Computed values

| crystal | space group | system | method | hole conductivity effective mass (directional harmonic mean) [m_0] |
|---|---|---|---|---|
| Ta2O5 (ditantalum pentoxide) | Pmm2 | -0.5% uniaxial deformation along [001] | vdW-DF-C09 | 1.745 |
| ordered Sn0.75Si0.25O2 | Cmmm | (100) plane strained biaxially by +3%, remaining dimensions unchanged | BLYP | 1.756 |